Simulation summary

| Compound | Space group | System | Functional | Result |
|---|---|---|---|---|
| C54 TiGe2 | Fddd | under biaxial strain of +2% in the (100) plane, other dimensions fixed | PBEsol | DOS within ~0.2 eV of EF 0.391 states/eV per atom; E_strained − E_unstrained 12.35 meV/atom; average in-plane stress (tensile positive) 5.947 GPa |
| Li5Pt | P-62m | - | HSE06 | DOS within ~0.2 eV of EF 0.239 states/eV per atom |
| Hf2Si | I4/mcm | [110] axis strained by +2%, remaining dimensions unchanged | TM | DOS within ~0.2 eV of EF 0.376 states/eV per atom; E_strained − E_unstrained 6.222 meV/atom; stress along the uniaxial loading direction (positive for tension) 5.488 GPa |
| MnCo | Pm-3m | - | PBEsol | DOS within ~0.2 eV of EF 0.899 states/eV per atom; average electron speed at the Fermi level 3.184 10⁵ m/s; spin polarization around the Fermi energy 81.74 %; largest on-site spin moment 2.715 μ_B |